P21/c monoclinic phase of HfO2 with Sc dopants at 6.25% of cation sites and charge-neutralizing O vacancies at 1.56% of sites, in-plane cell vectors of the polar phase's (001) plane scaled by +3% biaxial strain, own orientation of lowest energy, one special quasi-random Hf30Sc2O63 cell by r2SCAN+rVV10 → mean Bader charge of Sc 2.11 e, mean Bader charge of Hf 2.72 e, mean Bader charge of O -1.36 e
gaseous Sr(OH), name: hydroxostrontium by ωB97M-V//ωB97X-D3(BJ) → Sr 5s share of the extra electron's orbital in the relaxed anion 86 %, share of the extra electron's orbital in the relaxed anion that lies outside the free atoms' occupied shells 13 %, root-mean-square radius of the extra electron's orbital in the relaxed anion 3.2 Å
layered hexagonal (held flat) GaN with Zn on 4.17% of the cation sites and Si on 4.17% of the cation sites, stress-free, one quasi-random Ga44Zn2Si2N48 cell by r2SCAN+rVV10 (remark: not checked against measurements) → energy relative to the wurtzite phase 486.5 meV per formula unit
all-amorphous Al2O3-on-In3GaZn2O8 stack, O atom (bonded to 1 Al at 1.90 Å and 2 In at 2.00 to 2.10 Å; 2.8 Å from the defect's centre; 0.6 Å into the amorphous In3GaZn2O8 from the interface) at an O vacancy with added F (charge +1; 2.6 Å into the amorphous In3GaZn2O8 from the interface) in a stack by HSE06 ΔSCF (remark: atoms' shifts narrowly missed their lab check; one small model of the interface) → core-level O 1s binding-energy shift (relative to the same atom without the defect) 0.70 eV
aqueous conversion of [Bi(OH)2(H2O)4]⁺ (roughly octahedral, singlet) to [Bi(OH)2(H2O)3]⁺ (square pyramidal, singlet), water gained or lost referenced to the liquid by LC-ωPBE-D3(BJ)/SMD//B3LYP-D4 with no outer waters (remark: not checked against measurements) → standard Gibbs energy change at 25 °C -15.1 kJ/mol
CHOH adsorbed on Mo(110) precovered with 2.3 (Cp) per nm², 1.75 nm² cell by RPBE//rev-vdW-DF2 (remark: the same calculation in rev-vdW-DF2 missed its lab check on clean surfaces) → formation energy (against CH4(g), H2O(g) and H2(g)) 1.98 eV
non-crystalline In–Ga–Zn oxide with [In]:[Ga]:[Zn] = 1:2:1, Zn atom (neighbours O at 1.98, 1.99, 2.16, 2.22 and 2.34 Å; nearest metal Ga at 3.22 Å; 2.44 Å from the defect) at interstitial H (charge +1; as a hydroxyl; nearest metals Ga at 2.4 Å, Ga at 2.4 Å, Zn at 2.4 Å, Ga at 2.7 Å and Zn at 2.9 Å) by HSE06 ΔSCF on r2SCAN geometries (remark: not checked against measurements; a learned potential made the glass; without the cell's charged background, about 0.2 eV higher per unit of positive charge) → core-level Zn 2p binding-energy shift (relative to its element's mean in the defect-free film) 0.41 eV
amorphous Al2O3 film surface with an areal OH density of 7.2/nm², HfCl4 adsorbed on a full inhibitor layer of bis(dimethylamino)dimethylsilane (bound by SiMe2(NMe2)2 + H* → SiC4H12N* + C2H7N; 1.8 per nm²), 1.11 nm² periodic slab model by transition-state theory on HSE06-D3(BJ)//r2SCAN+rVV10 (remark: not checked against measurements; one patch of a glass that a learned potential made; the slab has a lower form; with estimated vibrations) → Arrhenius activation energy of molecular desorption (250 °C) 1.52 eV, log10 of the rate constant of molecular desorption in s⁻¹ (150 °C) 0.6, log10 of the rate constant of molecular desorption in s⁻¹ (250 °C) 4.1, log10 of the rate constant of molecular desorption in s⁻¹ (350 °C) 6.4